Calculated properties

Au1 N1 Sc2 Ti1 [P4/mmm] / r²SCAN / average QTAIM atomic volume of Sc: 10.4 Å3 / average QTAIM atomic volume of Ti: 11.4 Å3 / average QTAIM atomic volume of Au: 33.8 Å3 / average QTAIM atomic volume of N: 12.9 Å3
Al4 C1 Ni12 [P4/mmm] / r²SCAN / average QTAIM atomic volume of Ni: 12.8 Å3 / average QTAIM atomic volume of Al: 5.7 Å3 / average QTAIM atomic volume of C: 7.2 Å3